Computed values

r2SCAN gives Ga_Hf point defect close to the interface of amorphous HfO2 on amorphous InGaZn4O7 (layer: amorphous HfO2, distance from interface 2: 0.4 Å, bonded atoms: 7 O) (remark: one site in one model; involves a charge at which the stack's own anions bond to each other; the same calculation in HSE06 missed its lab check) a transition level above valence band of amorphous InGaZn4O7 (+1/-1) of 0.61 eV.
HSE06 predicts that C on O's site with added H near the interface of amorphous Al2O3 on amorphous InGaZn4O7 (6.6 Å into the amorphous InGaZn4O7 from interface 1) (remark: one site in one model; one charge is only metastable; the glass itself may hold the carrier; the passivant doesn't stay bonded at the defect; includes a wider rearrangement of the stack; this method missed its lab check) has a transition level above valence band of amorphous InGaZn4O7 (+3/+2) of 3.31 eV and a transition level above valence band of amorphous InGaZn4O7 (+1/0) of 2.54 eV.